Simulation summary

[r2SCAN+rVV10] Tl2Y2ZrSe6 in C2/m: occupation n_6s per Tl atom = 1.9, centre of gravity of the occupied Tl 6s states with respect to the top of the valence band = -4.68 eV, occupation n_6p per Tl atom = 0.9, occupation n_4d per Y atom = 1.8, occupation n_4d per Zr atom = 2.6, occupation n_4p per Se atom = 4.6